CaHf15O31 (P1); r2SCAN shifted to the HSE06 gap; direct-transition absorption onset at α = 1 × 10⁴ cm⁻¹ 5.28 eV; calculated E_onset − Eg 0.17 eV; direct-transition absorption onset at α = 10 × 10⁴ cm⁻¹ 6.47 eV; linear absorption coefficient (direct transitions, 589 nm) 0.00 per μm; theoretical maximum power conversion efficiency of a 0.5 μm thick solar cell from direct absorption 0.0 %
sodium hexafluorobismuthate (NaBiF6) (R-3); r2SCAN shifted to the HSE06 gap; direct-transition absorption onset at α = 1 × 10⁴ cm⁻¹ 5.57 eV; calculated E_onset − Eg 0.20 eV; direct-transition absorption onset at α = 10 × 10⁴ cm⁻¹ 5.78 eV; linear absorption coefficient (direct transitions, 589 nm) 0.00 per μm; theoretical maximum power conversion efficiency of a 0.5 μm thick solar cell from direct absorption 0.0 %
KCmCl4 (P-1); r2SCAN+rVV10 shifted to the HSE06 gap; direct-transition absorption onset at α = 1 × 10⁴ cm⁻¹ 6.06 eV; calculated E_onset − Eg 0.12 eV; direct-transition absorption onset at α = 10 × 10⁴ cm⁻¹ 6.21 eV; linear absorption coefficient (direct transitions, 589 nm) 0.00 per μm; theoretical maximum power conversion efficiency of a 0.5 μm thick solar cell from direct absorption 0.0 %
C4H16Br6N2Sn (Pnnm); r2SCAN+rVV10 shifted to the HSE06 gap; direct-transition absorption onset at α = 1 × 10⁴ cm⁻¹ 3.26 eV; calculated E_onset − Eg 0.43 eV; direct-transition absorption onset at α = 10 × 10⁴ cm⁻¹ 3.92 eV; linear absorption coefficient (direct transitions, 589 nm) 0.00 per μm; theoretical maximum power conversion efficiency of a 0.5 μm thick solar cell from direct absorption 2.2 %
C12H16Cu2N8 (Fdd2); r2SCAN+rVV10 shifted to the HSE06 gap; direct-transition absorption onset at α = 1 × 10⁴ cm⁻¹ 4.33 eV; calculated E_onset − Eg 0.07 eV; direct-transition absorption onset at α = 10 × 10⁴ cm⁻¹ 5.26 eV; linear absorption coefficient (direct transitions, 589 nm) 0.00 per μm; theoretical maximum power conversion efficiency of a 0.5 μm thick solar cell from direct absorption 0.0 %
indium niobate (InNbO4) (Pnc2); r2SCAN shifted to the HSE06 gap; direct-transition absorption onset at α = 1 × 10⁴ cm⁻¹ 4.99 eV; calculated E_onset − Eg 0.09 eV; direct-transition absorption onset at α = 10 × 10⁴ cm⁻¹ 5.20 eV; linear absorption coefficient (direct transitions, 589 nm) 0.00 per μm; theoretical maximum power conversion efficiency of a 0.5 μm thick solar cell from direct absorption 0.0 %
K3NaHf2O6 (C2/m); r2SCAN shifted to the HSE06 gap; direct-transition absorption onset at α = 1 × 10⁴ cm⁻¹ 6.25 eV; calculated E_onset − Eg 0.12 eV; direct-transition absorption onset at α = 10 × 10⁴ cm⁻¹ 6.55 eV; linear absorption coefficient (direct transitions, 589 nm) 0.00 per μm; theoretical maximum power conversion efficiency of a 0.5 μm thick solar cell from direct absorption 0.0 %
Cs2Ag2HfS4 (C222); r2SCAN+rVV10 shifted to the HSE06 gap; direct-transition absorption onset at α = 1 × 10⁴ cm⁻¹ 3.77 eV; calculated E_onset − Eg 0.61 eV; direct-transition absorption onset at α = 10 × 10⁴ cm⁻¹ 4.05 eV; linear absorption coefficient (direct transitions, 589 nm) 0.00 per μm; theoretical maximum power conversion efficiency of a 0.5 μm thick solar cell from direct absorption 0.4 %